Calculated properties

## hexagonal HfSi (space group P6₃/mmc, no. 194), (101̄0) slab, film 6.5 angstroms in thickness
PBEsol results
N(E) within ~0.2 eV of E_F: 0.330 states/eV per atom

## monoclinic LiMg₂Sn (space group Cm, no. 8)
PBEsol results
N(E) within ~0.2 eV of E_F: 0.307 states/eV per atom
average Fermi velocity: 9.755 10⁵ m/s

## trigonal Si₂CGe (space group P3m1, no. 156), (112̄0) slab, film 3.4 angstroms in thickness
PBE results
N(E) within ~0.2 eV of E_F: 0.114 states/eV per atom

## orthorhombic NbMoAs₂ (space group Imm2, no. 44)
LDA results
N(E) within ~0.2 eV of E_F: 0.489 states/eV per atom
average Fermi velocity: 4.192 10⁵ m/s

## Pt2Si3 (space group P63/mmc), (0001) surface, 12.1 Å film
PBEsol results
N(E) within ~0.2 eV of E_F: 0.296 states/eV per atom

## FeB-type TiSi, (010) slab, film 7.2 angstroms in thickness
PBE results
N(E) within ~0.2 eV of E_F: 0.691 states/eV per atom

## orthorhombic TiTaAl₄ (space group Amm2, no. 38), (010) slab, film 7.9 angstroms in thickness
PBEsol results
N(E) within ~0.2 eV of E_F: 0.517 states/eV per atom

## Ni2CuSn (space group Ama2), (100) surface, 6.4 Å film
PBEsol results
N(E) within ~0.2 eV of E_F: 0.662 states/eV per atom

## orthorhombic Nb₂AsP (space group Imm2, no. 44)
LDA results
N(E) within ~0.2 eV of E_F: 0.171 states/eV per atom
modulus of rigidity (Hill average): 112.0 GPa
Hill-averaged Young's modulus: 282.8 GPa

## face-centered cubic Au, (111) slab, film 16.5 angstroms in thickness
PBE results
N(E) within ~0.2 eV of E_F: 0.298 states/eV per atom

## monoclinic Hf₃Zr₂N₅ (space group C2/m, no. 12), (100) slab, film 4.7 angstroms in thickness
PBE results
N(E) within ~0.2 eV of E_F: 0.320 states/eV per atom

## orthorhombic CoNiGeSi (space group Pmn2₁, no. 31), (010) slab, film 5.3 angstroms in thickness
LDA results
N(E) within ~0.2 eV of E_F: 1.059 states/eV per atom

## hexagonal MoN (space group P6₃/mmc, no. 194), (101̄0) slab, film 4.9 angstroms in thickness
r²SCAN+D3(BJ)-ATM results
N(E) within ~0.2 eV of E_F: 0.447 states/eV per atom

## HfSTe (space group P3m1), sheet, 4 layers
LDA results
remark: doubtful: the differences between the cells may be largely numerical noise or rounding
N(E) within ~0.2 eV of E_F: 0.236 states/eV per atom

## orthorhombic MgCuAl₂ (space group Cmcm, no. 63), (001) slab, film 7.0 angstroms in thickness
rev-vdW-DF2 results
N(E) within ~0.2 eV of E_F: 0.387 states/eV per atom

## orthorhombic LiZrNbCu (space group Pmm2, no. 25), (010) slab, film 19.5 angstroms in thickness
r²SCAN results
N(E) within ~0.2 eV of E_F: 0.840 states/eV per atom

## orthorhombic NiGe (space group Pnma, no. 62), (100) slab, film 10.6 angstroms in thickness
RPBE results
N(E) within ~0.2 eV of E_F: 0.468 states/eV per atom

## rhombohedral Sr₂N (space group R3̄m, no. 166), (112̄0) slab, film 3.8 angstroms in thickness
r²SCAN+D3(BJ) results
remark: doubtful
N(E) within ~0.2 eV of E_F: 0.338 states/eV per atom

## orthorhombic TaMoS₄ (space group Pmmn, no. 59), isolated sheet, 2-layer
PBE results
N(E) within ~0.2 eV of E_F: 0.439 states/eV per atom

## trigonal SnGe (space group P3̄m1, no. 164), (101̄0) slab, H-terminated 11.1 Å slab
PBEsol results
remark: doubtful
N(E) within ~0.2 eV of E_F: 0.049 states/eV per atom

## orthorhombic Ta₂CSe (space group Imm2, no. 44), (010) slab, film 6.4 angstroms in thickness
PBEsol results
N(E) within ~0.2 eV of E_F: 0.400 states/eV per atom

## hexagonal NaHg₂ (space group P6/mmm, no. 191), (101̄0) slab, film 4.5 angstroms in thickness
revPBE results
remark: doubtful
N(E) within ~0.2 eV of E_F: 0.216 states/eV per atom

## orthorhombic IrNi₂Cu (space group Pmmm, no. 47), (110) slab, film 4.2 angstroms in thickness
PW91 results
N(E) within ~0.2 eV of E_F: 1.949 states/eV per atom

## orthorhombic Ti₂GaAl (space group Pmmm, no. 47)
PBEsol results
N(E) within ~0.2 eV of E_F: 0.842 states/eV per atom
average Fermi velocity: 3.198 10⁵ m/s